According to PBEsol, CsCuO2 (Cmcm) (+1.5% biaxial strain in the (001) plane, other dimensions held) has an E_strained − E_unstrained of 1.512 meV atom⁻¹ and an average in-plane stress (tensile positive) of 0.944 GPa.